When orthorhombic nickel aluminum oxide (NiAl2O4) (Imma, #74) is calculated with r2SCAN+U, the conduction-band effective mass is 2.70 m0.
We ran r2SCAN+rVV10 on monoclinic YICl (C2/m, #12) and found that its conduction-band effective mass is 1.40 m0.
When triclinic Li2FeVP2O8F2 (P-1, #2) is calculated with r2SCAN+U, the conduction-band effective mass is 44.00 m0.
We ran r2SCAN+rVV10 on CaMgPBr (R-3m) and found that its conduction-band effective mass is 0.48 m0.
We ran r2SCAN+rVV10 on triclinic C30H26F8N4O2 (P-1, #2) and found that its conduction-band effective mass is 11.00 m0.
When Pb2CuPaS5 (Cmc21) is calculated with r²SCAN, the conduction-band effective mass is 8.30 m0.
We ran r²SCAN on tetragonal GaSr2O3Cl (P4/nmm, #129) and found that its conduction-band effective mass is 0.43 m0.
When elpasolite YNaRb2F6 is calculated with r²SCAN, the conduction-band effective mass is 0.52 m0.
We ran r2SCAN+U on Y2FeAlO6 (P21/c) and found that its conduction-band effective mass is 16.00 m0.
When monoclinic C12H8N4S4Zn (C2/c, #15) is calculated with r2SCAN+rVV10, the conduction-band effective mass is 6.50 m0.
We ran r2SCAN+rVV10 on triclinic C17H14N2O4 (P-1, #2) and found that its conduction-band effective mass is 11.00 m0.
We ran r2SCAN+rVV10 on rhombohedral Tl2CsPBr6 (R3m, #160) and found that its conduction-band effective mass is 0.61 m0.